First-principles data

- LiTiOF3 (P1): r2SCAN formation energy from the elements -3.42 eV/atom
- Ni$_4$YP$_2$ (P4$_2$/mnm): r2SCAN formation energy from the elements -0.86 eV/atom
- BeCuRb$_2$Cl$_6$ (P2$_1$/m): r²SCAN+rVV10 formation energy from the elements -1.65 eV/atom
- CaFe4P12 (Im-3): r2SCAN formation energy from the elements -0.47 eV/atom